DFT results

Br1 Cl6 Nb3 in I4/mmm, #139
functional: DFT-HSE06
computed band gap: 0.94 eV

Ir1 La1 Zn1(210) in Pnma, #62
functional: PET-MAD
adsorption energy of whole CH4 by a learned potential, which relaxed the structures: -0.33 eV

Cl2 O1 Ti1 in C2/m, #12
functional: r2SCAN+rVV10
volume: 19.1 Å³ per atom

BaAs4O6Te in P6/mmm
functional: r2SCAN+rVV10
volume: 16.8 Å³ per atom

In2 Mg6 Tl1 in P-62m, #189
functional: DFT-r2SCAN
net magnetic moment: 0.00 μB per atom

Ir2 Ni1 Zn1 in P4/mmm, #123
functional: DFT-r2SCAN
formation energy: -0.03 eV per atom

LuTiRu2 in Fm-3m
functional: DFT-PBE
volume: 16.5 Å³ per atom

4H-SiC:Al ([Al] = 10^19.5 cm⁻³, growth temperature 1550 °C, anion share 1)
functional: VASP (PBEsol)
remark: in holes, at the solubility limit
log10 of the doping limit per cm³: 19.52

Zr3Co3SnBi2 in I-4m2
functional: DFT-r2SCAN
formation energy: -0.41 eV per atom

GaAs doped to 10^19.5 cm⁻³ with beryllium and grown at 950 °C with the anion chemical potential a fraction 0.5 of the way from the anion-poor to the anion-rich limit
functional: VASP (PBEsol)
log10 of the holes per cm³: 19.50
log10 of the compensating charge per cm³: 14.85
log10 of the solubility per cm³: 20.82
supersaturation: -0.760 eV

CuS in F-43m, (311) surface
functional: DFT-r2SCAN
surface energy: 0.60 J/m²

Al1 Si1 Sr1 in P6_3/mmc, #194
functional: DFT-PBEsol
volume: 24.1 Å³ per atom